## initially bare Si0.5Ge0.5(100), with buckled dimers (p(2×2)), after adsorbing 4.9 HF per nm², removal of one surface atom as GeF4(g), 1.23 nm² cell
RPBE//r2SCAN+rVV10 results
remark: not checked against measurements; a rebuilt layer, which a real surface needn't reach; an upper bound; one random arrangement of the alloy
E_removal (easiest site found, any ligands from the surface): 8.79 eV

## surface of amorphous InGaZnO4, initially clean, on which O atoms at an areal density of 3.4 nm⁻² have each been replaced with 2 Cl, removal of one surface atom as GaCl3(g), 1.16 nm² supercell
HSE06//r2SCAN+rVV10 results
remark: not checked against measurements; a rebuilt layer, which a real surface needn't reach; an upper bound; one patch of a glass that a learned potential made
E_removal (easiest site found, any ligands from the surface): 2.36 eV

## mixed H/F-terminated Si(100)-(2×1), made from the one-H-per-dimer-atom surface by replacing 3.4 H per nm² with F, removal of one surface atom as SiF4(g), 1.18 nm² supercell
RPBE//r2SCAN+rVV10 results
remark: not checked against measurements; an upper bound
E_removal (easiest site found, any ligands from the surface): 4.36 eV

## initially bare Mo(100), after adsorbing 20.2 F per nm², removal of one surface atom as MoF4(g), 0.79 nm² cell
r2SCAN+rVV10 results
remark: not checked against measurements; a rebuilt layer, which a real surface needn't reach; an upper bound; r2SCAN+rVV10's magnetism here may be an artefact
E_removal (easiest site found, any ligands from the surface): 2.16 eV

## initially bare Al(111), after adsorbing 3.6 Cl per nm², removal of one surface atom as AlCl3(g), 0.83 nm² cell
r2SCAN+rVV10 results
remark: not checked against measurements; a rebuilt layer, which a real surface needn't reach; an upper bound
E_removal (easiest site found, any ligands from the surface): 1.24 eV

## hydroxylated monoclinic HfO2(-111), with 2.3 terminal OH and 2.3 bridging OH per nm², after adsorbing 0.8 HCl per nm², removal of one surface atom as H2O(g), 1.31 nm² cell
HSE06//r2SCAN+rVV10 results
remark: not checked against measurements; an upper bound
E_removal (easiest site found, any ligands from the surface): 1.19 eV

## β-Si3N4(0001) bearing 6.0 NH2 and 6.0 NH per nm², following the adsorption of 2.7 HCl per nm², removal of one surface atom as NH3(g), 1.50 nm² supercell
rev-vdW-DF2//r2SCAN+rVV10 results
remark: not checked against measurements; an upper bound
E_removal (easiest site found, any ligands from the surface): 1.08 eV

## Br adsorbed on clean Cu(110), coverage 5.6 nm⁻², removal of one surface atom as CuBr(g), 0.72 nm² supercell
rev-vdW-DF2//r2SCAN+rVV10 results
remark: not checked against measurements; an upper bound
E_removal (easiest site found, any ligands from the surface): 3.77 eV